Calculated properties

Calculations on Pb$_3$CdSe$_4$ (Amm2) with HSE06 (remark: doubtful) yield a k (589 nm) of 0.893.

Calculations on ordered Sn$_{0.5}$Si$_{2.5}$C (Pmm2) (strained +5.4% in shear between [010] and [100]) with r²SCAN (remark: doubtful) yield a k (589 nm) of 3.665.